DFT results

| compound | case | theory | remark | result |
|---|---|---|---|---|
| F–Sr pair (neutral atoms, isolated) | lowest electronic state found, head-on collision, vs. center-of-mass energy | scalar-relativistic ωB97M-V | not checked against measurements | apsis of the collision at 1000 eV 0.4438 Å; apsis of the collision at 3000 eV 0.2896 Å |
| monoclinic Ga₂O₃ | F-N pair (F(O)–N(O)), charge +1, spin 1/2, on the O site with 3 Ga at a mean 1.91 Å and the O site with 3 Ga at a mean 1.87 Å, about C1 symmetry, nucleus: Ga with 3 O at 1.83 to 1.86 Å and 1 N at 1.89 Å, 1.89 Å from the atom with the most spin | DD-PBE0 on HSE06 geometries | the isotropic part lacks core polarization | isotropic hyperfine parameter a(⁶⁹Ga) -119 MHz; b(⁶⁹Ga) (axial hf term, A∥ = a + 2b) 2.89 MHz |
| hexagonal BN | boron–nitrogen divacancy (Va(B)–Va(N)), at the measured lattice, charge -1, spin 1/2, about C2v symmetry, nucleus: B with 3 N at 1.39 to 1.47 Å, 1.39 Å from the atom with the most spin, mean of 2 alike | PBEsol on HSE06 geometries | - | ¹¹B isotropic HFCC -4.03 MHz; ¹¹B anisotropic hyperfine constant b (A∥ = a + 2b) 3.20 MHz; ¹¹B quadrupolar coupling constant CQ 3.34 MHz; ∫(ρ↑ − ρ↓) dV over the atom's Voronoi cell 0.001 electrons |
| w-CoO(0001) with a bridging OH density of 5.7 × 10¹⁴ cm⁻² (Co native oxide model) | reaction MoO2Cl2 → MoO2Cl* + Cl*, 1.40 nm² surface unit cell | r2SCAN+rVV10 | other bonds change too | qB(reacting Co, TS) from Bader charge analysis 1.23 e; qB(reacting O, TS) from Bader charge analysis -1.05 e; qB(reacting Mo, TS) from Bader charge analysis 2.54 e; qB(reacting Cl, TS) from Bader charge analysis -0.69 e |
| bare Cu(111) versus hydroxylated monoclinic ZrO2(-111), with 4.5 bridging OH per nm² | initial uptake of tetrakis(dimethylamido)zirconium with no inhibitor, precursor at 10 Pa | transition-state theory on rev-vdW-DF2//r2SCAN+rVV10 (no better than guessing on published processes) | this method missed its lab check on sticking probabilities; first steps on ideal surfaces, not a film's selectivity; this approach missed its lab check on selectivity; uptake on Cu(111) may be too high; uptake on ZrO2 may be too high | base-10 logarithm of the uptake rate on Cu(111) relative to ZrO₂ at 150 °C -0.1; base-10 logarithm of the uptake rate on Cu(111) relative to ZrO₂ at 250 °C -1.1; base-10 logarithm of the uptake rate on Cu(111) relative to ZrO₂ at 350 °C -2.2 |
| GaN(101̄0) with all outermost Ga and N atoms singly capped by F and H respectively | etch step *NH + HBr(g) → Br (on 1 Ga) + *NH-H (HBr splitting its H-Br bond), 0.99 nm² supercell | r2SCAN+rVV10 | - | slab HOMO energy vs. vacuum before the reaction step -8.09 eV; lowest unoccupied orbital energy of the initial slab on the absolute vacuum scale -5.20 eV; change in surface-normal dipole per cell at the TS vs. the pre-reaction surface (outward positive) -0.08 e Å |
| N–Re pair (neutral atoms, isolated) | lowest electronic state found, head-on collision, vs. center-of-mass energy | scalar-relativistic LDA | not checked against measurements; lacks spin-orbit coupling, which matters here | apsis of the collision at 1 eV 1.264 Å; apsis of the collision at 3 eV 1.236 Å; apsis of the collision at 10 eV 1.161 Å; apsis of the collision at 30 eV 1.033 Å; apsis of the collision at 100 eV 0.846 Å |
| amorphous In-Ga-Zn oxide (In:Ga:Zn = 1:1:4) | O atom (bonded to 2 Ga and 1 Zn; 2.77 Å from the defect) at an O vacancy (charge +2; the missing O was bonded to 1 Ga and 3 Zn; nearest metals Zn at 2.2 Å, Zn at 2.4 Å, Ga at 2.4 Å, Zn at 2.6 Å and Ga at 3.1 Å) | r2SCAN | not checked against measurements; a learned potential made the glass; without the cell's charged background, about 0.2 eV higher per unit of positive charge; with the core hole its sign may differ | initial-state O 1s core-level binding energy shift relative to the O average in the defect-free film 0.09 eV; initial-state O 1s core-level binding energy shift relative to the same atom in the defect-free structure 0.07 eV |